N on Si's site with added H near the interface of nitrided SiO2 on Si(001), 7.6 Å into the Si from interface 1 / HSE06 (remark: one site in one model; the passivant doesn't stay bonded at the defect; not checked against measurements) / binding energy (positive if bound) relative to a free H atom (charge 0 before and after) 2.94 eV / binding energy (positive if bound) relative to a free H atom (Fermi level at the VBM of Si) 2.56 eV / binding energy (positive if bound) relative to a free H atom (Fermi level at mid-gap of Si) 2.94 eV / binding energy (positive if bound) relative to a free H atom (Fermi level at the CBM of Si) 2.71 eV
O-site C with added H close to the a-HfO2/a-InGa3Zn2O8 interface, 6.8 Å into the amorphous InGa3Zn2O8 from interface 2 / r2SCAN (remark: one site in one model; the defect moves or rebonds away from this site; an unsure charge correction; the passivant doesn't stay bonded at the defect; includes a wider rearrangement of the stack; not checked against measurements) / binding energy (positive if bound) relative to a free H atom (Fermi level at the VBM of amorphous InGa3Zn2O8) 4.42 eV / binding energy (positive if bound) relative to a free H atom (Fermi level at mid-gap of amorphous InGa3Zn2O8) 3.57 eV / binding energy (positive if bound) relative to a free H atom (Fermi level at the CBM of amorphous InGa3Zn2O8) 2.71 eV